When a slab model of the (100) surface of TaV5C4 (about 12 Å thick (on the ordered crystal's own axes), with Nb for the outermost V) is calculated with PBEsol, the DOS near EF (about ±0.2 eV) is 0.608 states/eV per atom.

When the hexagonal Zr6SiSb2(10-10) surface in P-62m (13.0 Å film) is calculated with r2SCAN, the DOS near EF (about ±0.2 eV) is 0.755 states/eV per atom.

When the cubic MgHfIr2(110) surface in Fm-3m (6.7 Å film) is calculated with MS1 (remark: doubtful), the DOS near EF (about ±0.2 eV) is 0.573 states/eV per atom.

We ran rev-vdW-DF2 on a 2D form of tetragonal Cu2STe in P4mm (1 layer) (remark: doubtful) and found that its DOS near EF (about ±0.2 eV) is 0.523 states/eV per atom.

When the cubic NiSb2(001) surface in Pa-3 (9.3 Å film) is calculated with HSE06, the DOS near EF (about ±0.2 eV) is 0.269 states/eV per atom.

We ran rev-vdW-DF2 on tetragonal Ta5Nb4Pd in P4/mmm and found that its DOS near EF (about ±0.2 eV) is 1.066 states/eV per atom.

We ran HSE06 on hexagonal BaNi3 in P6_3/mmc and found that its DOS near EF (about ±0.2 eV) is 0.552 states/eV per atom.

We ran PBEsol on a (11-20) film of Sc2InS (about 9 Å thick (on the ordered crystal's own axes), with Se for the outermost S) and found that its DOS near EF (about ±0.2 eV) is 0.773 states/eV per atom.

We ran r2SCAN on the (001) surface of MgGaAs in C2 (7.5 Å film) and found that its DOS near EF (about ±0.2 eV) is 0.049 states/eV per atom.

We ran r2SCAN on the (010) surface of Zr3Ti2N5 in Immm (4.4 Å film) (remark: doubtful) and found that its DOS near EF (about ±0.2 eV) is 0.462 states/eV per atom.

When the tetragonal Ti8Ta(110) surface in I4/mmm (12.2 Å film) is calculated with optPBE-vdW, the DOS near EF (about ±0.2 eV) is 2.021 states/eV per atom.

When cubic MgPdAuZn in F-43m is calculated with rMS-RPBEl, the DOS near EF (about ±0.2 eV) is 0.310 states/eV per atom and the average Fermi velocity is 11.23 10⁵ m/s.

When hexagonal Ti3Sn is calculated with LDA, the DOS near EF (about ±0.2 eV) is 1.114 states/eV per atom.

We ran HSEsol on the (100) surface of HfRuPdGa in I-4m2 (4.2 Å film) and found that its DOS near EF (about ±0.2 eV) is 0.450 states/eV per atom.

We ran HSE12s+SOC on a slab model of the (010) surface of TiMo3 (about 9 Å thick ({110} on the underlying cubic axes), with Nb for the outermost Ti) and found that its DOS near EF (about ±0.2 eV) is 0.625 states/eV per atom.

When the (100) surface of Hf2Co2Au in P4/mbm (3.5 Å film) is calculated with HSE03, the DOS near EF (about ±0.2 eV) is 0.421 states/eV per atom and the maximum spin magnetic moment on a single atom is 1.622 μ_B.